{"formula": "NbInBiTe5", "sg": "No. 143", "xc": "r2SCAN+rVV10", "enthalpy of formation [eV/atom]": -0.38}
{"formula": "In7MgNa2", "sg": "No. 115", "case": "(110) facet", "xc": "DFT-r2SCAN", "E_surf [J/m^2]": 0.53}